Rh (Fm-3m), under a constant hydrostatic pressure of 8 GPa, in tension along [100], other stresses relaxed, stress and strain counted from the hydrostatic state; r2SCAN (remark: run without spin, though a magnetic state lies lower at the highest stress; past the first instability in r2SCAN); min. Rh-Rh distance at max. stress (neighbors defined at zero strain): 2.48 Å; longest Rh–Rh bond length at peak stress (bonds as defined in the unstrained crystal): 3.05 Å